When BaP8 (P-1) is calculated with strained cells' levels (r²SCAN, without spin-orbit coupling), the hole deformation potential Ξh is 0.8 eV.

We ran r²SCAN, of the electrons alone, at long wavelengths on BeSiF6 (Imm2) and found that its index of refraction is 1.362 and its birefringence δ is 0.009.

We ran r²SCAN, averaged at 300 K on Sc3Ga5O12 (Ia-3d) and found that its avg. mh* is 4.74 m_0.

When Ba2UO2Br2F4 (I4/mmm) is calculated with HSE06 hybrid DFT, the theoretical direct gap Eg^dir is 3.79 eV.

When Li4Ba3Sb4 (Immm) is calculated with r2SCAN meta-GGA, the net magnetization is 0.00 μB/atom.

When LiPt2Cu (Pmm2) is calculated with GGA-PBEsol, the calculated density is 14.25 g/cm³ and the electronic density of states at the Fermi level N(EF) is 0.37 per eV per atom.

When PdCu2H2 (I4/mmm) is calculated with r2SCAN meta-GGA, the net magnetization is 0.00 μB/atom.

When Re3Ir (P6_3/mmc) is calculated with GGA-PBEsol, the resistivity ρ at 300 K is 17.5 μΩ·cm.